DFT results

Within DFT (r2SCAN), NiAuZn2 in P4/mmm is found to have a permittivity at 633 nm (ε1) of -7.8 and a permittivity at 633 nm (ε2) of 8.0.
Within DFT (r2SCAN), CaSO4 (calcium sulfate) in I41/a, no. 88 is found to have an electron density of states mass of 3.5 m_e, an effective density of conduction states at 300 K of 1.7e+20 per cm³, a distance to the next conduction band of 0.36 eV, a hole mass of 5.9 m_e, a hole density of states mass of 13 m_e and an effective density of valence states at 300 K of 1.2e+21 per cm³.
Within DFT (r2SCAN), Sc3Ir2Cu in P4/mmm is found to have a field gradient Vzz (Cu) of 0.75 ×10²¹ V/m², a field gradient's asymmetry (Cu) of 0.00, a quadrupole coupling size (Cu) of 4.01 MHz and a highest NQR line (Cu) of 2.01 MHz.
CuAg2Au in P4/nmm was studied in DFT (r2SCAN), where its states at Fermi level with spin-orbit coupling equals 0.28 per eV per atom.